Computed values

rVV10 predicts that AlBAs2 in #12 has a mean first-shell distance ⟨R⟩ for the As site of 2.138 Å.

PBE+D3(BJ) predicts that Al3B3As4P2 in Amm2 (remark: doubtful: the result may have an error that comes from the set-up or the analysis) has a mean first-shell distance ⟨R⟩ for the As site of 2.108 Å.